First-principles data

| crystal | space group | case | theory | remark | result |
|---|---|---|---|---|---|
| F-covered AlN(0001) (3 F per 4 topmost Al) | - | surface Al atom (bonded to 3 N, and to C of the adsorbate; 1.6 Å below the adsorbate-free surface's top heavy atom) beside reacted ZnEt2 (split into C2H5Zn (on F) and C2H5 (on Al)), at a coverage of 1.00/nm² | r²SCAN ΔSCF on r²SCAN+rVV10 geometries | its lab check passed, but had no case like this; the slab has an unscreened polarization field; the slab's own field lowers the top's lines by roughly 0.55 eV against the substrate's; its calibration, in a metal, may not carry over; other products may be lower | core-level Al 2p3/2 binding energy (from the vacuum level of the adsorbate-free surface, calibrated to one measured line) 79.13 eV |
| CH3C(CH2)CH3 on the θ-CuAl2(101) surface terminated by Al and Cu | - | - | detailed balance with unit sticking on rev-vdW-DF2 | this method missed its lab check on binding energies | log10 of the desorption rate constant in s⁻¹ (200 °C) 11.3; log10 of the desorption rate constant in s⁻¹ (300 °C) 12.0; log10 of the desorption rate constant in s⁻¹ (400 °C) 12.4 |
| amorphous AlF3 (a-AlF3) | - | reaction Al(NH3)2* + 3 F* → Al vacancy + AlF3(NH3)2(g) at a top Al atom (originally bonded to 5 F), 1.39 nm² supercell | r²SCAN+rVV10 | not checked against measurements; one site of one small amorphous model | desorption energy of the etch product 4.02 eV |
| half-reaction [PtCl(OH)4(H2O)]⁻(aq) + 2 H⁺(aq) + 2 e⁻ → [PtCl(OH)2(H2O)]⁻(aq) + 2 H2O | - | - | ωB97M-V/SMD//B3LYP-D4 with 12 explicit outer waters | the method's mean absolute error on like measurements is 0.19 V | standard reduction potential vs SHE 0.98 V |
| polar orthorhombic (Pca21) ZrO2 with La on 6.25% of the cation sites and Nb on 6.25% of the cation sites | - | (001) film at -2% biaxial strain, one quasi-random Zr28La2Nb2O64 cell, uniform polarization reversal with oxygen crossing the cation planes, through Pbcm | LDA | the same calculation in r2SCAN+rVV10 missed its lab check; real films switch at far lower fields | intrinsic coercive field from the path's steepest slope (forward) 14.8 MV/cm; intrinsic coercive field from the path's steepest slope (backward) 13.7 MV/cm |
| the aqueous cleavage of the Ta-O bond of TaO(OH)2-OTaO(OH)2 (a cluster model of Ta2O5) by NH3 | - | 3 further explicit waters, etchant at 1 mol/L, an alternative to the lowest path found, a path on which the metal first binds the new group | ωB97M-V/SMD//B3LYP-D4 | this method missed its lab check; the metal has fewer neighbors than in many solids, so may react far more easily than its film; the metal may hold too few waters; ωB97M-V's barriers on metals are below measured ones; forms with a further bridge, which can be much lower, were left out | Gibbs energy barrier at 25 °C (largest rise from the reactants or any minimum reached first) 75.0 kJ/mol |
| NH2-, OH- and NH-terminated amorphous Si2N2O (1.7, 3.4 and 3.4 per nm², respectively) | - | surface N atom (bonded to 2 H and Si, and to Hf of the adsorbate; level with the adsorbate-free surface's top heavy atom; one of 2 alike) beside intact adsorbed HfBr4, at a coverage of 0.85/nm² | HSE06 ΔSCF on r²SCAN+rVV10 geometries | its lab check passed, but had no case like this; one small patch, and a learned potential made the glass; the surface is metastable, as it has a lower form | core-level N 1s binding energy (from the vacuum level of the adsorbate-free surface, calibrated to one measured line) 404.44 eV; core-level N 1s binding-energy shift (relative to the substrate's own line) 2.17 eV |
| Pmc21 MgZnO2 doped with 1.3×10^21 cm^-3 H on O sites (3.12% substitution) | - | ordered alloy, periodic array of neutral dopants, site beside 2 Mg and 2 Zn, at the undoped r2SCAN lattice, site symmetry m, no spin-orbit coupling | TASK on r²SCAN geometries | the same calculation in HSE06 missed its lab check; another form is close in energy, and other methods may prefer it | theoretical change in the band gap on doping (between the host-like band edges) 0.140 eV |
| hydroxylated (0001) surface of wurtzite ZnO with 5.6 bridging OH groups per nm² | - | Si atom (in C3H9Si; bonded to 3 C, and to O of the surface) of reacted SiHMe3 (split into C3H9Si (on O) and H (on Zn)), at a coverage of 0.92/nm² | PBEsol ΔSCF on r²SCAN+rVV10 geometries | its lab check passed, but had no case like this; the slab has an unscreened polarization field; the slab's own field lowers the top's lines by roughly 0.2 eV against the substrate's; other products may be lower | core-level Si 2p3/2 binding energy (from the vacuum level of the adsorbate-free surface, calibrated to one measured line) 103.50 eV |
| bare CoSi2(111), ending in a Si-Co-Si trilayer | - | C atom (bonded to 3 H and N; C-N 1.45 Å; one of 2 alike) of intact adsorbed Ta(NMe2)5, coverage 0.91 per nm² | r²SCAN ΔSCF on r²SCAN+rVV10 geometries | not checked against measurements; at best metastable, as a reacted form is lower; the hole is probably overscreened in this small cell; a charge-transfer final state, so the main line may lie higher | core-level C 1s binding-energy shift (relative to C bonded to 3 H and N in gaseous Ta(NMe2)5, after adding the adsorbate-free surface's work function) 1.51 eV |
| P-doped β-Ga2O3 (C2/m, 4.17% of Ga sites substituted, 1.6×10²¹ cm⁻³) | - | periodic array of neutral dopants, site beside 4 O, at the undoped r2SCAN lattice, site symmetry m | r²SCAN | not checked against measurements; another form is close in energy, and other methods may prefer it | mean nearest-neighbor distance of P 1.825 Å; shortest nearest-neighbor distance of P 1.627 Å; longest nearest-neighbor distance of P 2.293 Å; displacement of P from the lattice site 0.29 Å; mean nearest-neighbor distance of the replaced atom in the undoped host 1.847 Å; mean linear lattice strain if the cell were freed 0.221 % |
| an extra Co atom in amorphous Zr2Al2O7 | - | charge +3, Fermi level at mid-gap, mean over cells' lowest sites | r²SCAN | not checked against measurements; a learned potential made the glass | solution energy (against bulk Co) 1.97 eV; solution energy (against a free Co atom) -2.66 eV |
| a-GaZnO (Ga:Zn = 2:1) | - | Ga atom (with a share of the trapped electrons; neighbours O at 1.84, 1.85 and 1.95 Å; nearest metal Ga at 2.43 Å; 1.62 Å from the defect) at an O vacancy (charge 0; the missing O was bonded to 2 Ga and 2 Zn; nearest metals Ga at 1.6 Å, Ga at 1.8 Å, Zn at 2.5 Å, Zn at 2.6 Å and Zn at 2.8 Å) | HSE06 on r²SCAN geometries | such values missed their lab check; a learned potential made the glass | quadrupole coupling C_Q of ⁷¹Ga -20.2 MHz; field-gradient asymmetry η 0.55 |
| gaseous Ir(CH2CHCHCH2)Cl | - | - | ωB97X-D3(BJ) | - | dipole moment 4.29 D |
| HI adsorbed on Pt(111) | - | - | detailed balance with unit sticking on rev-vdW-DF2 | this method missed its lab check on binding energies; some starts fell apart, so it may be short-lived | log10 of the desorption rate constant in s⁻¹ (200 °C) 7.3; log10 of the desorption rate constant in s⁻¹ (300 °C) 8.5; log10 of the desorption rate constant in s⁻¹ (400 °C) 9.3 |
| CuZn | Pm-3m, #221 | under [111] uniaxial tensile stress | r²SCAN | past the first instability in r2SCAN | strain energy (at 5% tensile strain) 20.2 meV/atom; strain energy (at 7.5% tensile strain) 40.3 meV/atom; strain energy (at 10% tensile strain) 64.5 meV/atom; strain energy (at 12.5% tensile strain) 91.5 meV/atom; strain energy (at 15% tensile strain) 120.5 meV/atom; strain energy (at 17.5% tensile strain) 149.8 meV/atom |
| monoclinic ZrO2 | P21/c | Ta on Zr's site next to Y on Zr's site, charge -1, spin 1/2, about C1 symmetry, nucleus: O with 1 Zr at 2.01 Å, 1 Ta at 2.03 Å and 1 Y at 2.29 Å, 2.03 Å from the atom with the most spin | PBEsol on HSE06 geometries | - | isotropic ¹⁷O hyperfine coupling a 4.68 MHz; axial ¹⁷O hyperfine coupling b (A∥ = a + 2b) -1.83 MHz; quadrupole coupling eQVzz/h of ¹⁷O -1.52 MHz; net spin on the atom (in its Voronoi cell) 0.030 electrons |
| pristine (010) surface of β-Ga2O3 | - | ordered monolayer of the phosphonic acid C4H11O3P (R-PO(OH)2 → RPO3H* + H*, R = butyl, H* on a surface anion), molecular coverage 4.37 nm⁻², 3 per periodic cell | r²SCAN+rVV10 on rev-vdW-DF2 geometries | not checked against measurements; the uncoated surface has a lower, rebuilt form; protons moved, so the layer isn't quite the equation's product | reaction energy per molecule (from the uncoated surface and the gas, negative if favourable) -3.89 eV |
| HfZrO4 | Pc | F on O's site next to Ti on Hf's site, polar orthorhombic phase, Hf and Zr in alternate (001) planes, charge -1, spin 1, on the O site with 2 Hf and 1 Zr at a mean 2.11 Å, about C1 symmetry, nucleus: Zr with 7 O at 2.05 to 2.26 Å, 3.89 Å from the atom with the most spin | DD-PBE0 on HSE06 geometries | - | net spin on the atom (in its Voronoi cell) 0.006 electrons |
| GaN | - | Mn-for-Ga substitution adjacent to Li at an interstitial site, charge +1, spin 2, about C1 symmetry, nucleus: Ga with 4 N at 1.88 to 2.00 Å and 1 Li at 2.33 Å, 3.39 Å from the atom with the most spin | r²SCAN on HSE06 geometries | the isotropic part lacks core polarization; in a test radical the isotropic part was over 25% off the all-electron value | isotropic ⁶⁹Ga hyperfine coupling a 27.3 MHz; axial ⁶⁹Ga hyperfine coupling b (A∥ = a + 2b) 1.63 MHz |
| gaseous Co(CF3)(CO)4 | - | name: tetracarbonyl(trifluoromethyl)cobalt | G0W0@ωB97X-D3(BJ)//ωB97X-D3(BJ) | not checked against measurements | binding energy of occupied level 19 (counted from the highest, with levels of like energy grouped) 39.8 eV |
| initially bare rutile GeO2(110) surface at HBr coverage of 3.7 nm⁻² | - | 1.07 nm² supercell | rev-vdW-DF2//r²SCAN+rVV10 | sensitive to the slab's thickness | shift of the vacuum level from the unmodified surface (against the potential deep in the slab) -0.31 eV |
| H2 adsorbed on Rh(211) already carrying 5.6 Cl adatoms per square nanometre | - | supercell area of 1.07 nm² | r²SCAN+rVV10//rev-vdW-DF2 | the same calculation in rev-vdW-DF2 missed its lab check on clean surfaces; the slab's lower magnetic state isn't used | adsorption energy (negative if bound) -0.44 eV |
| ordered Mg0.25Zn0.75Se | P-43m, #215 | vanadium-for-Mg substitution, ordered alloy | HSE | this method missed its lab check | highest stable charge 1 e; lowest stable charge 0.00 e |
| SiO2/4H-SiC(11-20) stack | - | O atom (bonded to 3 Si at 1.82 to 1.84 Å; 0.3 Å from the defect's centre; 2.5 Å into the 4H-SiC from the interface) at a C vacancy (charge +1; spin moment 1 μB; 2.2 Å into the 4H-SiC from the interface) in a stack | HSE06 ΔSCF | atoms' shifts narrowly missed their lab check; one small model of the interface; the mean of any spin-split line; atoms move off their sites | core-level O 1s binding-energy shift (relative to the same atom without the defect) 1.96 eV |
| amorphous SiO2 surface at a coverage of 4.1 OH per nm² | - | surface O atom (bonded to H and Si, and to Al of the adsorbate; donating an H bond to O; 0.9 Å below the adsorbate-free surface's top heavy atom) beside the adsorbed product of the step O-H* + AlMe2(OiPr) → O-AlMe(OiPr)* + CH4, at a coverage of 0.69/nm² | r²SCAN+rVV10 | one small patch, and a learned potential made the glass; the surface is metastable, as it has a lower form; the product may have lower forms | bond length O-H 0.99 Å; bond length O-Si 1.67 Å; bond length O-Al (to the adsorbate) 1.90 Å; hydrogen-bond length from H to its acceptor (donated to O) 1.80 Å |
| β-Si3N4(0001) with 6.0 NH2 and 6.0 NH per nm² | - | reaction N-H* + VCl4 → N-VCl3* + HCl (first ligand exchange), 1.50 nm² cell | transition-state theory on r²SCAN+rVV10 | this method missed its lab check on barriers; a lower path may exist | log10 of the rate of crossing the barrier in s⁻¹ (from the gas at 1 Torr, per free site, 100 °C) 1.6; log10 of the rate of crossing the barrier in s⁻¹ (from the gas at 1 Torr, per free site, 200 °C) 1.4; log10 of the rate of crossing the barrier in s⁻¹ (from the gas at 1 Torr, per free site, 300 °C) 1.2; log10 of the rate of crossing the barrier in s⁻¹ (from the gas at 1 Torr, per free site, 400 °C) 1.1; log10 of the rate constant of crossing the barrier in s⁻¹ (from the adsorbed state, 100 °C) 1.7; log10 of the rate constant of crossing the barrier in s⁻¹ (from the adsorbed state, 200 °C) 4.1 |
| amorphous In-Ga-Zn oxide (In:Ga:Zn = 1:1:2) | - | In atom (bonded to 5 O; 3.66 Å from the defect) at an O vacancy (charge +2; the missing O was bonded to 4 Zn; nearest metals Zn at 1.9 Å, Zn at 2.2 Å, Zn at 2.4 Å, Zn at 2.7 Å and Zn at 2.9 Å) | r²SCAN | not checked against measurements; a learned potential made the glass; without the cell's charged background, about 0.2 eV higher per unit of positive charge; with the core hole its sign may differ | initial-state In 1s binding-energy shift (relative to its element's mean in the defect-free film) 0.07 eV; initial-state In 1s binding-energy shift (relative to the same atom without the defect) 0.08 eV |
| BN | F-43m | cleavage on the (100) plane, cut between atomic planes 0.90 Å apart, with B outermost on one side and N on the other | r²SCAN | not checked against measurements | peak traction (in rigid separation) 187.9 GPa; opening at the peak traction 0.55 Å |
| 4H-SiC | P63mc, #186 | B-for-C substitution adjacent to a Cl-for-C substitution, lowest-energy configuration for each charge state | HSE | not checked against measurements | relaxation volume (charge +1, Fermi level at the valence band top) 15.8 Å³; relaxation volume (charge +1, Fermi level at the conduction band bottom) 16.2 Å³; slope of the formation energy with tensile biaxial strain in the (001) plane (charge +1, Fermi level at the valence band top) -443 meV/%; slope of the formation energy with tensile strain under uniaxial stress along [100] (charge +1, Fermi level at the valence band top, minimum over orientations) -177 meV/%; slope of the formation energy with tensile strain under uniaxial stress along [100] (charge +1, Fermi level at the valence band top, maximum over orientations) -172 meV/% |
| interstitial carbon at the coincidence interface of Al3Sc(111) and wurtzite AlN(000-1) with N termination | - | most stable interstitial site, one solute atom per 1.16 nm², matched at 4:13 surface cells, rotated by 13.9°, AlN strained by 3.2% and 3.2% | r²SCAN | not checked against measurements; an idealized interface, with no sites tried inside the AlN | segregation energy from an interstitial site in bulk Al3Sc (negative if bound) -1.31 eV |
| anatase TiO2 | - | Cr-for-Ti substitution, charge +1, spin 1/2, about Cs symmetry, nucleus: Cr with 6 O at 1.63 to 2.07 Å, part of the defect and with the most spin | PBEsol on HSE06 geometries | not checked against measurements | quadrupole coupling eQVzz/h of ⁵³Cr -7.79 MHz |